First-principles data

We ran r2SCAN+rVV10 on a Mg atom occupying a Ti lattice site (Mg_Ti) in CoIrTiSi in F4̄3m (12.5% Mg) (remark: not the ground state) and found that its net spin magnetic moment per cell is 14 μ_B and its largest local magnetic moment (spin contribution) is 1.547 μ_B.
When a F atom occupying an O lattice site (F_O) in RbCs₂OCl in Cmcm (1 in 6) is calculated with PBEsol (remark: doubtful: the moment doesn't fit the electron count, so bands are partly filled on this k-mesh), the net spin magnetic moment per cell is 0.750 μ_B and the largest local magnetic moment (spin contribution) is 0.007 μ_B.
When a Cl atom occupying a S lattice site (Cl_S) (site 3 of 4) in AgS₂ in Cc (1 in 32) is calculated with PBEsol, the net spin magnetic moment per cell is 1 μ_B and the largest local magnetic moment (spin contribution) is 0.220 μ_B.
We ran PBEsol on Ti substituting for Cd in wurtzite CdS in P63mc (5.56% Ti) (remark: doubtful: the moment doesn't fit the electron count, so bands are partly filled on this k-mesh) and found that its net spin magnetic moment per cell is 1.75 μ_B and its largest local magnetic moment (spin contribution) is 1.212 μ_B.
When an Ir atom occupying a Zn lattice site (Ir_Zn) in wurtzite zinc sulfide in P6₃mc (1 in 18) is calculated with r2SCAN+D3(BJ)-ATM, the net spin magnetic moment per cell is 3 μ_B and the largest local magnetic moment (spin contribution) is 1.534 μ_B.
When a N atom occupying a S lattice site (N_S) in Pd₃CaS₄ in Pm3̄n (1 in 16) is calculated with r2SCAN, the net spin magnetic moment per cell is 1 μ_B and the largest local magnetic moment (spin contribution) is 0.610 μ_B.
We ran MGGAC on a W atom occupying a Cr lattice site (W_Cr) in CrCu₄Se₄ in I4̄2m (1 in 4) (remark: doubtful: the run may have ended in a false, metastable or unconverged electronic or spin state) and found that its net spin magnetic moment per cell is 8.119 μ_B and its largest local magnetic moment (spin contribution) is 3.302 μ_B.
We ran r2SCAN on a Ru atom occupying a Cu lattice site (Ru_Cu) in rhombohedral beta-CuCNS (1 in 8) and found that its net spin magnetic moment per cell is 3 μ_B.